First-principles data

Ca2OSe (P4/nmm) by r2SCAN meta-GGA => energy above hull (E<sub>hull</sub>) 74 meV per atom, cohesive energy 5.08 eV per atom, mass density 3.53 g/cm^3
Sr<sub>2</sub>NCl<sub>3</sub> (C2/m) by r2SCAN+rVV10 => energy above hull (E<sub>hull</sub>) 85 meV per atom, cohesive energy 4.40 eV per atom, mass density 3.44 g/cm^3
CsRb<sub>2</sub>PdF<sub>5</sub> (P4/mbm) by r2SCAN shifted to the HSE06 gap => refractive index for 589 nm light polarised normal to the c axis 1.55, n (E ∥ c, λ = 589 nm) 1.57
NbNiPt<sub>5</sub> (P4/mmm) by r2SCAN meta-GGA => wavelength of the dip in reflectivity 690 nm, reflectance at the local minimum of the reflection spectrum 53 %
SrCaGe<sub>2</sub>N<sub>4</sub> (I-4) by r2SCAN meta-GGA => energy above hull (E<sub>hull</sub>) 27 meV per atom, cohesive energy 4.59 eV per atom, mass density 4.97 g/cm^3
Cs<sub>2</sub>ScTe<sub>3</sub> (Cmcm) by r2SCAN+rVV10 => calculated E<sub>g</sub> (with SOC) 0.00 eV
Bi<sub>3</sub>SbTe<sub>6</sub> (P2<sub>1</sub>/m) by r2SCAN shifted to the HSE06 gap + spin-orbit coupling => refractive index at 589 nm for light polarized along b 4.36, n (λ = 589 nm, E at 29° to a) 4.78, index of refraction at 589 nm for light polarized 10° from the c-axis 4.57
La<sub>3</sub>YBi<sub>4</sub> (Cmmm) by r2SCAN+rVV10 => single-crystal elastic constant C11 94.4 GPa, single-crystal elastic constant C12 15.1 GPa, single-crystal elastic constant C13 53.7 GPa, single-crystal elastic constant C22 134 GPa, single-crystal elastic constant C23 15.0 GPa, single-crystal elastic constant C33 94.7 GPa
LiTeO<sub>2</sub>Cl (P2<sub>1</sub>/m) by r2SCAN+rVV10 => energy above hull (E<sub>hull</sub>) 82 meV per atom, cohesive energy 3.67 eV per atom, mass density 3.95 g/cm^3, DFT+SOC formation energy -1.430 eV per atom
LaRh2IrB (P4/mmm) by r2SCAN meta-GGA => La 5d contribution to N(E<sub>F</sub>) in states per eV per La atom 0.085, La 4f contribution to N(E<sub>F</sub>) in states per eV per La atom 0.010, Rh 4d contribution to N(E<sub>F</sub>) in states per eV per Rh atom 0.99, Ir 5d contribution to N(E<sub>F</sub>) in states per eV per Ir atom 0.81, B 2p contribution to N(E<sub>F</sub>) in states per eV per B atom 0.048
Hf<sub>3</sub>NiRh<sub>2</sub>Al<sub>3</sub> (P-62m) by r2SCAN meta-GGA => plasma frequency 3.28 eV, Fermi velocity v<sub>F</sub> (rms) 3.32 ×10⁵ m/s, ρλ 18.5 ×10⁻¹⁶ Ω m², ħω_p,min 1.90 eV, plasma frequency along the direction where it is highest 5.00 eV, product of resistivity and electron mean free path along the most favourable axis 8.67 ×10⁻¹⁶ Ω m²
Sr2FeO3Br (P4/nmm) by r2SCAN meta-GGA => mean combined spin moment of each Fe atom and the polarization it induces 4.72 Bohr magnetons